Computed values

Formula, System, Method, Isotropic ¹⁴N hyperfine coupling a [MHz], Axial ¹⁴N hyperfine coupling b (A∥ = a + 2b) [MHz], Quadrupole coupling eQVzz/h of ¹⁴N [MHz], Net spin on the atom (in its Voronoi cell) [electrons]
beta-Si3N4, "O_i-Al_Si pair, charge 0, spin 1/2, about C1 symmetry, nucleus: N with 2 Si at 1.73 to 1.74 Å and 1 Al at 1.84 Å, 2.33 Å from the atom with the most spin", DD-PBE0 on HSE06 geometries, 20.0, 20.3, -1.70, 0.389